Calculated properties

r2SCAN meta-GGA run on orthorhombic nickel germanide, -3% uniaxial strain along [010] finished: computed energy gap = 0.00 eV